Compound & Symmetry & Theory & Formation energy per atom [eV atom⁻¹] \\
\hline
LaZr$_{5}$N$_{4}$ & #12 & r²SCAN & -1.40 \\